First-principles data

r²SCAN run on Zr0.25Sc0.75Ni2Sn (space group Fm-3m), random-alloy phase finished: mixing energy per atom (ΔE_mix) = 1.3 meV atom⁻¹, enthalpic interaction parameter = 0.028 eV per shared site, density ρ = 8.05 g/cm^3, departure of the cell volume from Vegard's law (positive if larger) = 0.2 %
HSE06 run on Ag2CdZn3Ga2S8 (space group P1), interstitial H (H_i) finished: transition level (−1/+1) above E_v = 2.09 eV, transition level (−1/+1) below E_c = 0.57 eV
r²SCAN run on HfZr2N (space group Cmc2_1) finished: minimum hafnium–nitrogen bond distance d_min = 2.20 Å, minimum zirconium–nitrogen bond distance d_min = 2.28 Å
r²SCAN run on Sc3SnB(1 0 0) surface (space group Pm-3m), top layer ScSn, then Sc2B and, on the other side, top layer Sc2B, then ScSn finished: mean surface energy γ = 1.42 J/m2, average of the principal surface stresses (mean of both faces, tension positive) = 0.9 N/m
r²SCAN run on Sc0.35Ga0.65TaO4 (space group P2/c), random-alloy phase finished: mean Ga–O NN distance = 2.00 Å, mean Sc–O NN distance = 2.10 Å
r²SCAN run on Sr2ZnAsN(1 0 0) surface (space group P2_1/m), top layer SrN, then Sr finished: γ_surf = 0.63 J/m2
r²SCAN run on Zn3Mn3O8(2 0 -1) surface (space group C2/m), top layer Zn, then O, from the bulk band edges finished: valence band maximum below the vacuum level = 5.26 eV
r2SCAN with HSE06 band edges run on TiSn3O8 (space group Immm), Al incorporated on the Sn sublattice (Al_Sn), on the 2b lattice site at 0, 0.5, 0.5 finished: acceptor level (−1/0) above E_v = 0.75 eV, acceptor level (−1/0) below E_c = 3.01 eV